PBEsol ΔSCF on r2SCAN+rVV10 geometries gives a Cl atom (bonded to Al, and to Hf of the surface) of intact adsorbed AlCl3 on fluorinated m-HfO2(-111) slab with 18.3 F atoms per nm² of surface (θ = 0.76 nm⁻²) (remark: not checked against measurements; the surface is metastable, as it has a lower form; a bond of the surface opens) a Cl 2p3/2 binding energy minus that of Cl bonded to Al in gaseous AlCl3 of 0.07 eV. PBEsol ΔSCF on r2SCAN+rVV10 geometries predicts that a Cl atom (bonded to Al of the surface) of reacted BCl3 (split into BCl2 (on O) and Cl (on Al)) on hydroxylated α-Al2O3(0001) surface with 5.1 terminal and 5.1 bridging OH groups per nm² (θ = 0.73 nm⁻²) (remark: not checked against measurements; other products may be lower) has a Cl 2p3/2 binding energy minus that of Cl bonded to B in gaseous BCl3 of -2.41 eV. RPBE ΔSCF on r2SCAN+rVV10 geometries gives a Cl atom (bonded to W, and to Ir of the surface; Cl-W 2.55 Å, Cl-surface Ir 2.40 Å; one of 2 alike) of intact adsorbed WCl5 on clean (111) surface of iridium (θ = 0.98 nm⁻²) (remark: not checked against measurements) a Cl 2p3/2 binding energy shift relative to Cl bonded to H in gas-phase HCl (work function of the adsorbate-free surface added) of -3.79 eV. r2SCAN ΔSCF on r2SCAN+rVV10 geometries predicts that a Cl atom (in AlCl2; bonded to Al; Cl-Al 2.08 Å) of reacted AlCl3 (split into AlCl2 (on F and O) and Cl (on Zn)) on fluorinated ZnO(10-10) surface of wurtzite, 11.9 F per nm² (θ = 0.75 nm⁻²) (remark: not checked against measurements; the surface is metastable, as it has a lower form; other products may be lower) has a Cl 2p3/2 binding energy minus that of Cl bonded to Al in gaseous AlCl3 of -1.30 eV, an initial-state contribution to the chlorine 2p3/2 chemical shift from chlorine bonded to aluminum in AlCl3 vapour of -0.29 eV and a final-state contribution to the Cl 2p3/2 core-level shift relative to Cl bonded to Al in gas-phase AlCl3 of -1.01 eV. PBEsol ΔSCF on r2SCAN+rVV10 geometries gives a Cl atom (bonded to Mo, and to 3 Ta of the surface; one of 4 alike) of intact adsorbed MoCl5 on clean (110) surface of tantalum (θ = 0.81 nm⁻²) (remark: not checked against measurements; at best metastable, as a reacted form is lower) a Cl 2p3/2 binding energy shift relative to Cl bonded to H in gas-phase HCl (work function of the adsorbate-free surface added) of -2.48 eV. r2SCAN ΔSCF on r2SCAN+rVV10 geometries gives a Cl atom (bonded to Ti of the surface; Cl-surface Ti 2.26 Å; one of 2 alike) of reacted GeCl4 (split into Ge (on Si) and 4 × Cl (on Ti)) on clean C54-TiSi2(001) slab (θ = 0.64 nm⁻²) (remark: not checked against measurements; the thin slab distorts; the surface is metastable, as it has a lower form; other products may be lower) a Cl 2p3/2 binding energy shift relative to Cl bonded to Ge in gas-phase GeCl4 (work function of the adsorbate-free surface added) of -4.84 eV, a Cl 2p3/2 BE shift, initial-state part (adsorbate-free surface WF added, reference: Cl bonded to Ge in gas-phase GeCl4) of -2.20 eV and an electronic relaxation part of the work-function-corrected chlorine 2p3/2 XPS shift vs. Cl attached to Ge in GeCl4 vapour (Φ of the adsorbate-free surface added) of -2.64 eV. HSE06 ΔSCF on r2SCAN+rVV10 geometries predicts that a Cl atom (bonded to Si of the surface) of reacted SiH2Cl2 (split into ClH2Si (on C and Si) and Cl (on Si)) on clean hexagonal 4H-SiC(11-20) (θ = 0.93 nm⁻²) (remark: not checked against measurements; other products may be lower) has a Cl 2p3/2 binding energy minus that of Cl bonded to Si in gaseous SiH2Cl2 of -2.22 eV. r2SCAN ΔSCF on r2SCAN+rVV10 geometries predicts that a Cl atom (bonded to Zr; one of 4 alike) of intact adsorbed ZrCl4 on amorphous Si3N4 (F: 4.3 nm⁻², NH: 4.3 nm⁻²) (θ = 0.86 nm⁻²) (remark: not checked against measurements; one small patch, and a learned potential made the glass; the surface is metastable, as it has a lower form) has a Cl 2p3/2 binding energy minus that of Cl bonded to Zr in gaseous ZrCl4 of -2.12 eV, an initial-state contribution to the chlorine 2p3/2 chemical shift from chlorine bonded to zirconium in ZrCl4 vapour of -1.17 eV and a final-state contribution to the Cl 2p3/2 core-level shift relative to Cl bonded to Zr in gas-phase ZrCl4 of -0.95 eV. r2SCAN ΔSCF on r2SCAN+rVV10 geometries gives a Cl atom (bonded to 2 Zr of the surface) of reacted SiH3Cl (split into SiH3 (on O) and Cl (on Zr)) on bare monoclinic ZrO2(-111) (coverage 0.75 per nm²) (remark: not checked against measurements; other products may be lower) a Cl 2p3/2 binding energy minus that of Cl bonded to Si in gaseous SiH3Cl of -3.03 eV, an initial-state contribution to the chlorine 2p3/2 chemical shift from chlorine bonded to silicon in SiH3Cl vapour of -1.02 eV and a final-state contribution to the Cl 2p3/2 core-level shift relative to Cl bonded to Si in gas-phase SiH3Cl of -2.01 eV. HSE06 ΔSCF on r2SCAN+rVV10 geometries gives a Cl atom (in Cl3Si; bonded to Si; one of 6 alike) of the adsorbed product of the step Si2Cl6 → SiCl3* + SiCl3* (SiCl3 = trichlorosilyl) on clean (110)-oriented GaAs surface (θ = 0.74 nm⁻²) (remark: not checked against measurements; the product may have lower forms) a Cl 2p3/2 binding energy minus that of Cl bonded to Si in gaseous Si2Cl6 of -2.21 eV. r2SCAN ΔSCF on r2SCAN+rVV10 geometries predicts that a Cl atom (bonded to 3 Ag of the surface) of the adsorbed product of the step MoO2Cl2 → MoO2Cl* + Cl* on clean (111) surface of silver (θ = 0.87 nm⁻²) (remark: not checked against measurements; the product may have lower forms) has a Cl 2p3/2 binding energy shift relative to Cl bonded to Mo in gas-phase MoO2Cl2 (work function of the adsorbate-free surface added) of -4.47 eV, a Cl 2p3/2 BE shift, initial-state part (adsorbate-free surface WF added, reference: Cl bonded to Mo in gas-phase MoO2Cl2) of -1.64 eV and an electronic relaxation part of the work-function-corrected chlorine 2p3/2 XPS shift vs. Cl attached to Mo in MoO2Cl2 vapour (Φ of the adsorbate-free surface added) of -2.83 eV. PBEsol ΔSCF on r2SCAN+rVV10 geometries gives a Cl atom (in Cl5Si2; bonded to Si; Cl-Si 2.08 Å) of reacted Si2Cl6 (split into Cl5Si2 (on Ge) and Cl (on Ge)) on clean (100) surface of germanium with p(2×2) ordering of buckled dimers (θ = 0.78 nm⁻²) (remark: not checked against measurements; other products may be lower) a Cl 2p3/2 binding energy minus that of Cl bonded to Si in gaseous Si2Cl6 of -1.63 eV.